First-principles data

monoclinic Al1 As3 Ga2 [Cm, No. 8], Zn replacing Ga (Zn_Ga) (site 2 of 2), -1.6% (10-10) biaxial strain ({211} of the parent cubic lattice), 25% Zn-doped; PBE+D3(BJ); calculated ε(lowest unoccupied) − ε(highest occupied) 0.000 eV
tetragonal Sb2 Sn1 Zn1 (110) surface [I-42d, No. 122], film thickness 8.8 Å; DFT (LDA); average nearest-neighbor distance 2.642 Å; slab thickness between the outermost nuclei 7.180 Å; shortest interatomic distance 2.572 Å
monoclinic Al1 Ga1 N2 [Cm, No. 8], Zn replacing Al (Zn_Al) (site 1 of 3), sublattice concentration 1/9; DFT-PBE; calculated widest band gap in the vicinity of the Fermi level 2.775 eV; calculated ε(lowest unoccupied) − ε(highest occupied) 0.000 eV
Ir1 W1, film with its surfaces parallel to the (100) planes, about 11 Å thick, with rhodium in place of the outermost iridium; DFT (LDA); calculated band-gap energy 0.0 eV
B20 CoGe (001) surface, film thickness 9.3 Å; SevenNet-0 (machine-learned potential); E_surf 1.0 J m⁻²
trigonal Nb1 S7 Se1 Ta3 [P3m1, No. 156], Cl replacing Se (Cl_Se), sublattice concentration 1/4; r2SCAN+D3(BJ) (remark: doubtful: the cells may differ in a second way, such as a distortion that only some of them made, so their differences needn't come from the stated change); N(E) within ~0.4 eV of EF 0.517 states/eV per atom
wurtzite BN (10-10) surface, film thickness 6.6 Å; DFT-PBEsol; E_surf 0.3 J m⁻²
rutile-type SiO2 (110) surface, film thickness 15.0 Å; PBE+D3(BJ) (remark: doubtful: it includes the strain energy of another functional's geometry); E_surf 1.6 J m⁻²; vs expt.: SiO2 (phase not stated): mean surface energy 0.307 J/m² (silica)